Simulation summary

Mg on In's site near the interface of amorphous HfO2 on amorphous In2O3, 3.0 Å into the amorphous In2O3 from interface 1
functional: HISS
remark: one site in one model; a metastable level in HSE06; the glass itself may hold the carrier; includes a wider rearrangement of the stack; the same calculation in HSE06 missed its lab check
+1/0 trap level above the valence band edge of amorphous In2O3: 2.44 eV